- Pt$_{2}$ScZr$_{2}$ (space group I4/mmm): PBEsol formation energy per atom -0.92 eV atom⁻¹
- BiPbPt (space group F$\bar{4}$3m): r²SCAN+rVV10 formation energy per atom -0.17 eV atom⁻¹
- Ge$_{2}$P$_{4}$Si (space group I$\bar{4}$2m): LAK formation energy per atom -0.03 eV atom⁻¹
- Li4MgZr3N6 (space group Cm): r2SCAN formation energy per atom -1.33 eV atom⁻¹
- GdLiMg$_{7}$O$_{16}$Sr$_{7}$ (space group Pm): r2SCAN formation energy per atom -2.90 eV atom⁻¹
- cubic cesium silver antimony bromide: r²SCAN+rVV10 formation energy per atom -1.24 eV atom⁻¹
- AsS$_{2}$SbSe (space group P2$_{1}$/c): r²SCAN+D4 formation energy per atom -0.21 eV atom⁻¹
- AlAsGe$_{2}$O$_{16}$Ti$_{4}$ (space group Pmma): r²SCAN+rVV10 formation energy per atom -2.69 eV atom⁻¹